First-principles data

According to LDA, InSbS₃ in C2/m has a theoretical bandgap of 0.8 eV.

According to HISS, intermetallic Co₂AgAl₂ in Cm has a theoretical bandgap of 0.0 eV.